First-principles data

According to GGA-PBEsol, polar Pca2₁ Hf0.25Zr0.75O2 containing Ca on 6.25% of cation sites together with compensating O-site vacancies on 3.12% of O sites (zero stress, one Zr23Hf7Ca2O62 special quasirandom structure (SQS)) (remark: not checked against measurements) has a bulk modulus (Voigt–Reuss–Hill average) of 200 GPa and a Hill shear modulus, GH of 92 GPa.